Calculated properties

Calculations on the IrO2/o-Hf0.5Zr0.5O2/IrO2 stack in short circuit ((001)-oriented Pca2_1 film, O-terminated (100) electrodes) (8 cation planes thick, ordered alloy, rutile IrO2 strained to fit the film, abrupt single-domain model, polarization counted from cubic fluorite, with 1/2 O removed and 1/2 F added for each outermost cation at its top interface) with RPBE on r2SCAN+rVV10 geometries (remark: not checked against measurements; an electrode reconstructed; such voltages were far off in lab checks, mostly with the wrong sign) yield a built-in voltage (top electron barrier minus bottom, at zero displacement field) of -0.39 V.
Calculations on (Be, Sn) co-doped layered hexagonal GaN with 4.17% Be and 4.17% Sn on the cation sites, layers held flat (fully relaxed, single Ga44Be2Sn2N48 SQS) with r2SCAN+rVV10 (remark: the same calculation in HSE06 missed its lab check) yield a theoretical band gap (counting any defect levels) of 1.73 eV.
Calculations on a substrate-free layer, 0.73 nm thick, parallel to the (100) plane of PtAl in P213 (ordered adsorption of 4.2 Cl atoms per nm² on the upper surface of a film 6 atomic layers thick, both surfaces ending in Al/Pt and cut 0.92 Å above the next Al/Pt layer, current flow at 300 K along the in-plane <100> direction that conducts better) with RPBE on rescaled r2SCAN geometries (remark: not checked against measurements) yield a ballistic conductance per width of 3.71 G₀/nm, a ballistic conductance per cross-sectional area of 0.388 ×10¹⁵ S/m², a ratio to the bulk's ballistic conductance per area of 1.67, a ratio to the bulk's conductivity (at the same constant relaxation time) of 1.58 and a ratio to the clean film's ballistic conductance (along the same crystal direction) of 0.793.
With PBEsol at r2SCAN's lattice, we obtain for Li on Ga's site next to Mn on Ga's site in wurtzite GaN in P63mc (charge -1, Cs symmetry, local vibrational mode: the 3rd highest of 7, mostly of atoms other than the defect's Li, in a phonon gap) (remark: its lab check passed, but had no case like this) a harmonic wavenumber of 480 cm-1.